DFT results

With optB88-vdW, we obtain for Ag2O3 [Fdd2] (-2% isotropic strain within the (100) plane) (remark: doubtful: it relaxed to a cell whose proportions differ from the given one's by over 8%) a ΔE vs. the undeformed cell of 5.059 meV per atom and a mean in-plane stress σ∥ (positive = tensile) of -3.225 GPa.

With r2SCAN+D3(BJ), we obtain for 3R-MoSe2 [R3m] (uniaxial strain ∥ [1-100]: +1.5%, transverse dimensions constant) a ΔE vs. the undeformed cell of 2.597 meV per atom and a longitudinal stress in uniaxial tension (+) or compression (−) of 2.672 GPa.

With SevenNet-l3i5 (machine-learned potential), we obtain for Fe2Si [P-3m1] (+1% isotropic strain within the (0001) plane) a ΔE vs. the undeformed cell of 3.183 meV per atom and a mean in-plane stress σ∥ (positive = tensile) of 4.714 GPa.

With PET-MAD-S 1.6 (machine-learned potential), we obtain for ordered CaS0.5Se0.5 [R-3m] (ε_[0001] = +1.5%, uniaxial) a ΔE vs. the undeformed cell of 1.339 meV per atom and a longitudinal stress in uniaxial tension (+) or compression (−) of 1.181 GPa.

With PET-OMat-S (machine-learned potential), we obtain for B-V2O5 [C2/c] (+1.5% isotropic strain within the (010) plane) a ΔE vs. the undeformed cell of 3.462 meV per atom and a mean in-plane stress σ∥ (positive = tensile) of 3.463 GPa.

Calculations on Sn3Si7 [I-4m2] (-1% biaxial strain in the (001) plane) with SevenNet-0 (machine-learned potential) (remark: doubtful: it relaxed to a cell whose proportions differ from the given one's by over 8%) yield a ΔE vs. the undeformed cell of 1.168 meV per atom and a mean in-plane stress σ∥ (positive = tensile) of -0.782 GPa.

With GGA-PBEsol, we obtain for ordered MgIn1.5Ga0.5O4 [R-3m] (-3.6% isotropic strain within the (11-20) plane) a ΔE vs. the undeformed cell of 25.27 meV per atom and a mean in-plane stress σ∥ (positive = tensile) of -9.198 GPa.

Calculations on ZrPdSn [F-43m] (+2% biaxial strain in the (111) plane, other dimensions held) with PET-MAD-S 1.6 (machine-learned potential) yield a ΔE vs. the undeformed cell of 14.55 meV per atom and a mean in-plane stress σ∥ (positive = tensile) of 5.178 GPa.

Calculations on ordered Sn0.125Si0.875 [P3m1] (+2.4% isotropic strain within the (0001) plane) with PET-MAD-S 1.6 (machine-learned potential) yield a ΔE vs. the undeformed cell of 13.60 meV per atom and a mean in-plane stress σ∥ (positive = tensile) of 4.024 GPa.

With r2SCAN meta-GGA, we obtain for InAlPAs [R3m] (+3% biaxial strain in the (0001) plane) a ΔE vs. the undeformed cell of 20.27 meV per atom and a mean in-plane stress σ∥ (positive = tensile) of 4.287 GPa.

With SCAN, we obtain for ordered Sc0.25Ga0.25Al0.5N [P3m1] (ε_[0001] = -1%, uniaxial) a ΔE vs. the undeformed cell of 0.952 meV per atom and a longitudinal stress in uniaxial tension (+) or compression (−) of -2.654 GPa.

Calculations on FrK2F3 [P-3m1] (uniaxial strain ∥ [0001]: +2.4%, transverse dimensions constant) with SG4 yield a ΔE vs. the undeformed cell of 1.038 meV per atom and a longitudinal stress in uniaxial tension (+) or compression (−) of 0.962 GPa.

With DFT-LDA, we obtain for ordered Mg0.5Zn0.5O [Pmmn] (-1.5% isotropic strain within the (100) plane) a ΔE vs. the undeformed cell of 5.184 meV per atom and a mean in-plane stress σ∥ (positive = tensile) of -6.126 GPa.

Calculations on ordered ZnSe0.25S0.5Te0.25 [Cm] (ε_[100] = +2.4%, uniaxial) with r2SCAN+D4 yield a ΔE vs. the undeformed cell of 3.263 meV per atom and a longitudinal stress in uniaxial tension (+) or compression (−) of 1.970 GPa.

Calculations on CaGe2O5 [P-1] (-1% isotropic strain within the (100) plane) with r2SCAN+D3(BJ)-ATM yield a ΔE vs. the undeformed cell of 2.211 meV per atom and a mean in-plane stress σ∥ (positive = tensile) of -3.176 GPa.

Calculations on CuAu-ordered GaAlAs2 [P-4m2] (-2.25% biaxial strain in the (100) plane) with optPBE-vdW yield a ΔE vs. the undeformed cell of 10.81 meV per atom and a mean in-plane stress σ∥ (positive = tensile) of -3.240 GPa.

Calculations on In2AlBAs4 [Amm2] (+1.5% isotropic strain within the (001) plane) with r2SCAN+rVV10 yield a ΔE vs. the undeformed cell of 3.356 meV per atom and a mean in-plane stress σ∥ (positive = tensile) of 1.544 GPa.

With r2SCAN+rVV10, we obtain for CrSi2 [Fddd] (+3% equibiaxial strain in (001), other strain components zero) a ΔE vs. the undeformed cell of 28.90 meV per atom and a mean in-plane stress σ∥ (positive = tensile) of 12.27 GPa.

Calculations on ZnAl2O4 spinel [Fd-3m] (-3% biaxial strain in the (110) plane) with r2SCAN+D3(BJ)-ATM yield a ΔE vs. the undeformed cell of 23.22 meV per atom and a mean in-plane stress σ∥ (positive = tensile) of -13.48 GPa.

With SevenNet-l3i5 (machine-learned potential), we obtain for TiCo2Pt [P4/mmm] (-1.5% isotropic strain within the (001) plane) a ΔE vs. the undeformed cell of 4.954 meV per atom and a mean in-plane stress σ∥ (positive = tensile) of -4.252 GPa.

Calculations on SrCO3 [R3m] (ε_[0001] = -0.75%, uniaxial) with SCAN yield a ΔE vs. the undeformed cell of 0.253 meV per atom and a longitudinal stress in uniaxial tension (+) or compression (−) of -0.329 GPa.

Calculations on LaNi3Cu2 [P6/mmm] (+1.2% isotropic strain within the (0001) plane) with PET-OMat-S (machine-learned potential) yield a ΔE vs. the undeformed cell of 2.791 meV per atom and a mean in-plane stress σ∥ (positive = tensile) of 2.475 GPa.

Calculations on SnHgS2 [P3m1] (uniaxial strain ∥ [11-20]: +1.5%, transverse dimensions constant) with GGA-PBEsol (remark: doubtful: it relaxed to a cell whose proportions differ from the given one's by over 8%) yield a ΔE vs. the undeformed cell of 1.387 meV per atom and a longitudinal stress in uniaxial tension (+) or compression (−) of 1.099 GPa.

With r2SCAN meta-GGA, we obtain for NaRa2O6Br [Fm-3m] (-1.5% equibiaxial strain in (001), other strain components zero) a ΔE vs. the undeformed cell of 4.306 meV per atom and a mean in-plane stress σ∥ (positive = tensile) of -3.266 GPa.